Calculations on a Ge dangling bond (backed by three Ge) with B in place of the Ge near the interface of Al2O3 on Ge(001) (0.5 Å into the Ge from interface 2, the lower (001) face of Ge against Al2O3) with HISS (remark: one site in one model; the same calculation in HSE06 missed its lab check) yield an ε(0/-1) − E_VBM, Ge of 0.65 eV.